At the r²SCAN level, I6In2RbY (R3, no. 146) (remark: doubtful) shows an effective mass of electrons of 1.82 m₀.
According to r²SCAN, Mn3FePd4 (P2/m) (+1% biaxial strain in the (001) plane, other dimensions held) has a density of states N(E) averaged over approximately E_F ± 0.2 eV of 0.495 states/eV per atom, a spin polarisation near the Fermi level of -52.97 % and a largest on-site spin moment of 4.082 Bohr magnetons.
According to LDA, AuPd2Pt (P4/mmm, no. 123) ((001) in-plane biaxial strain of +3%) has a density of states N(E) averaged over approximately E_F ± 0.2 eV of 1.389 states/eV per atom, an avg. Fermi velocity v_F of 2.872 10⁵ m/s and a half-trace of the in-plane stress tensor (compression negative) of 3.835 GPa.
At the r2SCAN+D3(BJ) level, GeCl4 (germanium(IV) chloride) (C2/c, no. 15) (remark: doubtful) shows a hole eff. mass (directional harmonic avg.) of 3.813 m₀.